Simulation summary

crystal; case; functional; remark; result
amorphous Al₂O₃ with 7.2 OH groups/nm²; "surface Al atom (bonded to 4 O, and to N of the adsorbate; 1.8 Å below the adsorbate-free surface's top heavy atom) beside intact adsorbed Hf(NEtMe)4, adsorbed at a surface density of 0.45 × 10¹⁴ per cm²"; HSE06 ΔSCF on r2SCAN+rVV10 geometries; "its lab check passed, but had no case like this; one small patch, and a learned potential made the glass; the surface is metastable, as it has a lower form; its calibration, in a metal, may not carry over; at best metastable, as a reacted form is lower"; BE(Al 2p3/2) relative to E_vac of the surface prior to adsorption (single-line experimental calibration) 79.40 eV
θ-CuAl₂ with Zr substituted on Al sites at the (101)[010] symmetric tilt grain boundary; solute coverage of one atom per 0.92 nm²; RPBE; "not checked against measurements; a lower structure of the clean boundary exists"; change in Griffith work of interfacial separation per solute atom (Rice-Wang, negative if embrittling), solute at the energetically preferred site on either fracture surface 0.31 eV
amorphous In-Zn oxide (In:Zn = 2:1); O atom (bonded to 3 In and 1 Zn at 2.11 to 2.16 Å), defect-free, quenched sample 3; HSE06 on r2SCAN geometries; "such values missed their lab check; a learned potential made the glass"; C_Q (e²qQ/h) of ¹⁷O -2.41 MHz
clean diamond(100) in the symmetric-dimer (2×1) structure; C atom (bonded to 2 O and C, and to C of the surface) of intact adsorbed acetic acid, adsorbed at a surface density of 0.99 × 10¹⁴ per cm²; r2SCAN ΔSCF on r2SCAN+rVV10 geometries; "not checked against measurements; a lower magnetic state wasn't used; at best metastable, as a reacted form is lower"; "C 1s core-electron binding energy shift (ΔCEBE) relative to C bound to 2 O and C in an isolated AcOH molecule -2.24 eV; C 1s chemical shift in the initial-state approximation, referenced to carbon bonded to 2 O and one C in the free AcOH molecule 0.31 eV; core-hole screening contribution to the C 1s binding energy shift with respect to C bound to 2 O and another C in gaseous AcOH -2.55 eV"
3C-GaP; Ta_{Ga} center, most stable geometry for each charge state; DFT-r2SCAN; "the spin is unsure; not checked against measurements"; "relaxation volume (charge state -1, electron reservoir at the VBM) 5.7 Å³; relaxation volume ΔV_rel of the -1 charge state, Fermi energy at the conduction band edge 8.7 Å³; (dE_f/dε_∥)_min over orientations, (001) biaxial strain, tension positive, q = -1, E_F = E_VBM -53 meV/%; maximum dE_f/dε over defect orientations for biaxial tensile strain in the (001) plane, q = -1, E_F at the VBM -1 meV/%; dE_f/dε for uniaxial stress ∥ [110] (ε > 0 in tension, q = -1, E_F = E_VBM, min. over orientations) -26 meV/%; maximum strain derivative of the defect formation energy over orientations, uniaxial tension along [110], charge state -1, Fermi level at the VBM -1 meV/%"
gaseous Co(EtCp)(HCOO); -; PW6B95-D3(BJ)//ωB97X-D3(BJ); a ground state's spin is unsure; doublet energy relative to the quartet state 25.8 kJ/mol
a-In₂O₃; "O atom (neighbours In at 2.07 Å (which has 4 O), In at 2.14 Å (5 O), In at 2.19 Å (6 O), In at 2.25 Å (5 O); 2.76 Å from the defect) at interstitial H (charge -1; as H on metal; nearest metals In at 1.9 Å, In at 2.8 Å, In at 2.8 Å, In at 3.1 Å and In at 3.5 Å)"; DFT-r2SCAN; "not checked against measurements; a learned potential made the glass; usually not the lowest form at this charge; without the cell's charged background, about 0.2 eV higher per unit of positive charge; with the core hole its sign may differ"; "initial-state O 1s core-level binding energy shift relative to the O average in the defect-free film 0.35 eV; initial-state O 1s core-level shift (CLS) from the same atom's binding energy in the pristine structure -0.23 eV"
clean InAs(111)B-2×2; reaction PH3(g) → PH2* + H* (dissociative adsorption) at two atoms of one trimer (bare As and bare As), 1.92 nm² cell; transition-state theory on HSE06-D3(BJ)//r2SCAN+rVV10; r2SCAN+rVV10 missed its lab check on barriers; "log₁₀ of the rate of crossing the barrier from the gas, per free site, in s⁻¹, at p = 1 Torr and T = 400 °C -10.8; log₁₀ of the rate of crossing the barrier from the gas, per free site, in s⁻¹, at p = 1 Torr and T = 550 °C -8.1; log₁₀ of the rate of crossing the barrier from the gas, per free site, in s⁻¹, at p = 1 Torr and T = 700 °C -6.2; log10(k/s⁻¹) from the adsorbed state at 400 °C -4.8; log10(k/s⁻¹) from the adsorbed state at 550 °C -1.6; log10(k/s⁻¹) from the adsorbed state at 700 °C 0.5"
amorphous ternary oxide containing gallium and zinc in a mole ratio of 2 to 1; "O atom (bonded to 3 Ga; 3.26 Å from the defect) at interstitial H (charge +1; as a hydroxyl; nearest metals Zn at 2.3 Å, Ga at 2.4 Å, Zn at 2.8 Å, Ga at 3.0 Å and Ga at 3.1 Å)"; HSE06 on r2SCAN geometries; "such values missed their lab check; a learned potential made the glass"; C_Q (e²qQ/h) of ¹⁷O 5.82 MHz
uncovered (111) face of iridium; "C atom (in C5H7O2; bonded to O and 2 C; one of 2 alike) of the adsorbed product of the step Cu(acac)2 → Cu(acac)* + acac*, adsorbed at a surface density of 0.98 × 10¹⁴ per cm²"; RPBE ΔSCF on r2SCAN+rVV10 geometries; "not checked against measurements; the product may have lower forms"; XPS chemical shift of C 1s vs. C bonded to 4 H in CH₄(g) (adsorbate-free surface work function added) -0.04 eV
Y₂Si₂O₇ (amorphous); reaction Y-O + NH3 → Y-NH2 + H-O of one molecule with one Y-O bond, site: 2.37 Å Y–O bond (typical), attacked Y CN 7 (O), leaving O with 1 Si and 2 Y neighbours at 87° and 129° to the bond, end point of the reaction; r2SCAN+rVV10; "a learned potential made the glass; other bonds change too; the attacked bond doesn't fully break"; "net charge on the attacked Y by Bader partitioning 2.30 e; QTAIM charge of the leaving O atom -1.44 e; net atomic charge of the molecule's N from Bader analysis -1.52 e; q_Bader(transferred H) 0.63 e"
exit-channel complex of the protolysis CuCl(g) + HBr(g) → CuBr(g) + HCl(g); spin-zero state; PW6B95-D3(BJ)//ωB97X-D3(BJ); not checked against measurements; enthalpy at 298 K with respect to the infinitely separated reactants -97.2 kJ/mol
surface reaction CH₃CCHCCH₂(a) → CH₂CCHCCH₂(a) + H(a) on the Al termination of RuAl(100) in the presence of 7.4 preadsorbed Al atoms per nm²; slab area 1.07 × 10⁻¹⁴ cm² per cell; rev-vdW-DF2; this method missed its lab check on clean surfaces' barriers; "barrier height from the adsorbed reactant to the transition state 1.27 eV; reverse activation energy relative to the separately adsorbed products 1.17 eV; transition-state energy relative to that on the clean surface, both referenced to the gas phase -0.48 eV"
amorphous In-Ga oxide (In:Ga = 1:5); "Ga atom (bonded to 6 O; 2.92 Å from the defect) at interstitial H (charge -1; as H on metal; nearest metals Ga at 1.6 Å, Ga at 1.9 Å, Ga at 2.6 Å, Ga at 2.9 Å and Ga at 3.0 Å)"; DFT-r2SCAN; "such values missed their lab check; a learned potential made the glass; usually not the lowest form at this charge; the sign means little, as η is near 1"; "C_Q(⁷¹Ga) 4.2 MHz; electric-field-gradient (EFG) asymmetry η 0.99"
hybrid organosilica glass (SiCOH) with CH₂ substituted for one in four bridging oxygens (simulation cell Si₃₂C₁₆O₄₈H₃₂); reaction Si-C + H2S → Si-SH + H-C of one molecule with one Si-C bond, for one 1.9 Å Si–C bond selected for low product energy, attacked Si coordinated by 1 O and 3 C, leaving C by 2 H and 2 Si, at 108°, 109° and 117° to the breaking bond; PBE0-D3(BJ) on r2SCAN+rVV10 geometries; the glass is a bond-switching model; "calculated zone-centre energy gap of the cell prior to the molecule's arrival 7.13 eV; calculated reactant-state energy gap of the cell at the Gamma point (molecule alongside) 6.33 eV; calculated zone-center band gap of the transition-state supercell 5.82 eV; calculated cell bandgap at the Γ point after the reaction 6.43 eV"
polar orthorhombic (Pca21) Hf0.25Zr0.75O2 with Ca on 3.12% of the cation sites and compensating vacancies on 1.56% of the O sites; stress-free, one quasi-random Zr24Hf7CaO63 cell, uniform polarization reversal with the polar and spacer layers swapping roles; DFT (LDA); "the same calculation in r2SCAN+rVV10 missed its lab check; real films switch at far lower fields"; "E_c,int from the path's maximum slope, forward direction 8.6 MV/cm; intrinsic coercive field from the maximum slope of the switching path, backward 8.5 MV/cm"
NiCl₂(10-14) with a single NiCl₂ unit added; reaction Ni* + DME(g) → Ni(DME)* (DME = 1,2-dimethoxyethane) at the added Ni atom (originally bonded to 4 Cl), periodic surface cell, 1.44 nm² in area; HSE06-D3(BJ)//r2SCAN+rVV10; not checked against measurements; reaction energy of the ligand's uptake -1.60 eV
hydroxylated m-HfO₂(-111) with terminal and bridging OH coverages of 2.3 and 2.3 nm⁻²; "Ta atom (in C6H19N3OTa; bonded to O and 3 N, and to 2 O of the surface) of the adsorbed product of the step O-Ta(NMe2)4* + H2O → O-Ta(NMe2)3(OH)* + HNMe2 (earlier: Ta(NMe2)5 binds at O-H and loses NMe2 as HNMe2), adsorbed at a surface density of 0.76 × 10¹⁴ per cm²"; r2SCAN ΔSCF on r2SCAN+rVV10 geometries; "not checked against measurements; the product may have lower forms; less sure for a transition metal in a compound"; "ΔE_B(Ta 4f7/2) relative to Ta bonded to 5 N in gas-phase PDMAT 1.24 eV; initial-state part of the Ta 4f7/2 shift (relative to Ta bonded to 5 N in gaseous Ta(NMe2)5) 2.01 eV; final-state (screening) part of the Ta 4f7/2 shift (relative to Ta bonded to 5 N in gaseous Ta(NMe2)5) -0.77 eV"
near-interface oxygen vacancy in a-Al₂O₃/a-SiO₂; 0.5 Å into the amorphous SiO2 from interface 1, total charge 0, reaction: the O vacancy + H2 → 2 H on its cations; HISS; "one path at one site in one model; not checked against measurements"; "energy change from the isolated neutral site and gaseous H₂ to the initial state 0.00 eV; energy at the top of the minimum-energy path relative to the unreacted neutral site and isolated H₂ 2.54 eV; energy of the final state with respect to the neutral site plus free H₂ -0.45 eV"
ZrCl₄ on GaN(10-10) capped by one F per surface Ga and one H per surface N; coverage 1.01 per nm², reacted: ZrFCl4 (with F from the surface, on F and Ga); r2SCAN+rVV10; "not checked against measurements; other products may be lower"; adsorption energy of the reacted state relative to the gas-phase molecule (negative if exothermic) -1.71 eV
rutile MgF₂; Feᵢ center; DFT-r2SCAN; -; "shortest Fe–F bond length, q = +3 1.88 Å; shortest Fe–F bond length, q = +2 1.87 Å"
amorphous SiO2 with 4.1 OH per nm²; "band of the Si-O stretch of OH bonded to Si (the lower in wavenumber of 2 such; one mode per cell) at the reacting site before the step O-H* + O-SiH3* → (O)2SiH2* + H2 (earlier: SiH3(NiPr2) binds at O-H and loses NiPr2 as HNiPr2), 1.5 nm² cell"; rev-vdW-DF2; one small patch, and a learned potential made the glass; bond length averaged over the stretching bonds 1.642 Å
BPSG with an atomic ratio B:P:Si = 3:2:14 (modeled as Si₂₈B₆P₄O₇₅); reaction Si-O + H2S → Si-SH + H-O of one molecule with one Si-O bond, 3 typical bonds, averaged; PBE0-D3(BJ) on r2SCAN+rVV10 geometries; "the same calculation in r2SCAN+rVV10 missed its lab check on reaction energies; the glass is a bond-switching model"; reaction energy ΔE referenced to the isolated molecule and the bare glass, negative if favorable 1.34 eV
zinc-blende ZnS(110) with 1 ML H₂S relative to surface Zn, 1/3 ML of it dissociated into SH and H; "reaction S-H* + Si2Cl6 → S-Si(SiCl3)Cl2* + HCl (first ligand exchange; SiCl3 = trichlorosilyl), slab model with a 1.22 nm² lateral cell"; ωB97M-V//r2SCAN+rVV10; "r2SCAN+rVV10 missed its lab check on barriers; the reference surface relaxed to a lower form"; "E_a (relative to the adsorbed state) 0.68 eV; E_TS − E(separated reactants) 0.08 eV; reverse reaction barrier relative to the adsorbed product state 0.67 eV; maximum uphill energy along the full pathway through desorption, from any state to any later one 0.68 eV"
an O vacancy with added H near the interface of HfO2 on Si(001); 2.7 Å into the amorphous HfO2 from interface 1, the upper (001) face of Si against HfO2; HISS; "one site in one model; the passivant doesn't stay bonded at the defect; a nearby site is lower; a lower state of another sort isn't counted; includes a wider rearrangement of the stack; its depth differs with its charge; the same calculation in HSE06 missed its lab check"; thermodynamic transition level ε(+3/+1) relative to the Si valence band maximum 0.63 eV
(21-30)-plane 180° domain wall of wz-CuBr; IDB* inversion domain boundary, kinks every 2½ unit cells, wall step by motion of these kinks, biaxial strain of -3% normal to the c axis; DFT-r2SCAN; not checked against measurements; domain-to-domain polarization change, ΔP 67.6 μC/cm2
V_O in amorphous In-Ge-O (In:Ge = 5:1 at. ratio); -; DFT-HSE06; "a learned potential made the glass; not checked against measurements; the RPA puts such levels lower in energy; some of its traps are shallow in r2SCAN, and may ionise in a larger cell; leaves out sites that trap nothing; at some sites another trap is over 1 eV lower"; "standard deviation of the (+2/0) charge transition level over sites 0.32 eV; σ[ε(+2/0)] over sites, any downhill hops included for each charge state 0.39 eV; SD over sites of the +2/0 charge transition level, without a site change between charge states 0.34 eV"
α-In₂Se₃-type monolayer of AlGaTe₃ (Te-Al-Te-Ga-Te from the bottom); relaxed starting from the polar arrangement, bottom metal 4-fold, top metal 6-fold coordinated; DFT (LDA); "not checked against measurements; rough, as the gap is nearly or fully closed; the polar form is unstable; another form is lower than the polar one"; "valence-band maximum (VBM) vs. vacuum above the slab -5.271 eV; conduction band edge with respect to the vacuum level above the slab -5.212 eV"
uncovered (110) face of molybdenum; C atom (bonded to H and 2 C, and to 3 Mo of the surface) of intact adsorbed MgCp2, adsorbed at a surface density of 0.89 × 10¹⁴ per cm²; r2SCAN ΔSCF on r2SCAN+rVV10 geometries; "its lab check passed, but had no case like this; partly dissociated, with a bond stretched by over 18%"; E_B(C 1s) (E_F = 0, calibrated to one experimental line) 284.94 eV
free-standing (100) slab of polar orthorhombic (Pca21) Hf₀.₅Zr₀.₅O₂ with 6 cation layers; P along c, Hf and Zr in alternate planes, 1×2 periodicity, bare slab, doping 1 Ca_Hf and 1 V_O per 51 Å², dopant sites in the second cation plane from the face with the lower vacuum level before doping; r2SCAN on r2SCAN+rVV10 geometries; "not checked against measurements; includes a move of the O vacancy to the surface"; "E_sol per Ca (rocksalt CaO → monoclinic HfO₂) 0.668 eV per Ca; ΔE_vac(doped) − ΔE_vac(undoped), both taken as the originally higher-E_vac face minus the originally lower one 0.11 eV"
F on O's site in amorphous In-Ga-Zn oxide (In:Ga:Zn = 2:1:2); at an O site originally bonded to Ga at 1.94 Å, Zn at 1.98 Å, Zn at 1.99 Å, In at 2.22 Å; HSE06 (relaxed in HSE06); "a learned potential made the glass; not checked against measurements; one site in one model"; Fermi level, counted upwards from the conduction band minimum, at which the ion takes two electrons and parts into a neutral O vacancy and a distant ion (charge +1) 0.93 eV
MgZnO2 (Pmc21) with Sb on 6.25% of the Mg sites (1.3×10²¹ cm⁻³); ordered alloy, periodic array of neutral dopants, at the undoped r2SCAN lattice, site symmetry m, no spin-orbit coupling; DFT-r2SCAN; "not checked against measurements; another form is close in energy, and other methods may prefer it"; "E(lowest split CBM level, doped) − E_CBM(undoped) -2.144 eV; spectral weight of the lowest sublevel of the split CBM 16 %; doping-induced shift of the second-lowest level of the split conduction band edge 0.293 eV; unfolding weight of the second CBM sublevel in order of increasing energy 79 %"